PBEsol predicts that substitutional Na on the Ti site in orthorhombic perovskite barium titanate (on 1 of 8 sublattice sites) (remark: doubtful: the moment doesn't fit the electron count, so bands are partly filled on this k-mesh) has a net spin moment of the cell of 1.463 μB and a largest spin moment on one atom of 0.197 μB. r2SCAN gives a neutral Nb vacancy defect (site 2 of 6) in triclinic Nb3S5 (P1, triclinic) (supercell of 32 atoms) a mean outward shift of the defect site's first shell of neighbours of -0.027 Å and a largest shift of a host atom of 0.140 Å. r2SCAN gives neutral interstitial O in rhombohedral In6ReO12 (R-3, rhombohedral) (supercell of 38 atoms) a net spin moment of the cell of 0.000 μB. r2SCAN gives the (10-10) surface of Ti4Ru (R-3m) (7.7 Å film) a density of states within about 0.2 eV of the Fermi level of 1.121 states/eV per atom. MACE-MPA-0+D3(BJ) (machine-learned potential) gives neutral interstitial Cu in orthorhombic Ba2Sc2O5 (Ima2, orthorhombic) (pure-element reservoirs, 36-atom supercell) a formation energy of 2.41 eV. HSE06 predicts that a neutral Nb vacancy defect (site 1 of 2) in rhombohedral Hf2Nb2TiC5 (R3m, rhombohedral) (pure-element reservoirs, 40-atom supercell) (remark: doubtful: it includes the strain energy of another functional's geometry) has a formation energy of 7.95 eV. HSE06 predicts that substitutional Ti on the Sb site (site 1 of 2) in rhombohedral GeSb2Te4 (GST124) (R3m, rhombohedral) (on 1 of 8 sublattice sites) (remark: doubtful: it includes the strain energy of another functional's geometry) has a substitution energy of -1.93 eV. HSE06 gives a neutral Zn vacancy defect in triclinic LaZnGa3 (P-1, triclinic) (supercell of 30 atoms) a density of states within about 0.4 eV of the Fermi level of 0.253 states/eV per atom. PBEsol+DMFT predicts that substitutional Mo on the Sn site in tetragonal Cu2ZnSnS4 (CZTS) (I-4, tetragonal) (on 1 of 5 sublattice sites) has a largest lasting moment of a d shell in the paramagnet of 1.753 μB and a largest instantaneous moment of a d shell of 2.275 μB. HSE06 gives substitutional O on the F site (next to 8 F, 1 La, 1 Na and 2 Sr) in trigonal NaSrLaF6 (P3, trigonal) (doped with 8.33% oxygen) a lattice constant a of 6.259 Å, a lattice constant c of 3.853 Å, a mean distance from the doped site to its 12 nearest neighbours of 2.807 Å and a change in volume per atom of 1.032 %. PBEsol predicts that the (100) surface plane of orthorhombic MoMn2B4 (Immm, orthorhombic) (film 6.0 angstroms in thickness) has a density of states within about 0.2 eV of the Fermi level of 0.407 states/eV per atom, a spin polarisation near the Fermi level of -15.96 % and a largest spin moment on one atom of 2.504 μB. MS-B86bl predicts that a neutral Ir vacancy defect (next to 10 Ir and 2 Pt) in cubic Ir7Pt (Fm-3m, cubic) (32-atom cell, Ir-rich growth conditions) (remark: doubtful: it includes the strain energy of another functional's geometry) has a formation energy of 1.65 eV. r²SCAN+rVV10+SOC gives the (100) surface plane of monoclinic ordered PbSnSe0.5Te1.5 (C2/m, monoclinic) (film 21.8 angstroms in thickness) an electron affinity of 4.51 eV. r²SCAN+SOC predicts that Ta5Nb3N12 (Pm) (remark: doubtful: the cells may differ in a second way, such as a distortion that only some of them made, so their differences needn't come from the stated change) has a density of states within about 0.4 eV of the Fermi level of 0.236 states/eV per atom. r²SCAN+SOC gives the (101) surface plane of tetragonal Mo4BSi (P4/mcc, tetragonal) (film 7.4 angstroms in thickness) (remark: doubtful: it includes the strain energy of another functional's geometry) a surface energy of 2.67 J/m2. HSE06 gives the (010) surface of Al2B2N3As (Cm) (4.0 Å film) (remark: doubtful: a label or description may not fit the structure that was computed) an electron affinity of 3.22 eV.